DFT results

Q: What does PBEsol on HSE06 geometries give for a Ga–W defect pair (Ga(Hf)–W(Hf)) in HfZrO4 (Pc, No. 7) (polar orthorhombic phase, Hf and Zr in alternate (001) planes, charge -2, spin 3/2, about C1 symmetry, nucleus: W with 6 O at 2.05 to 2.20 Å, part of the defect and with the most spin) (remark: transition-metal guests' couplings missed their lab check; the orbital term is left out, and may be large; the isotropic part lacks core polarization)?
A: The anisotropic ¹⁸³W hyperfine coupling constant b (A∥ = a + 2b) is -3.28 MHz.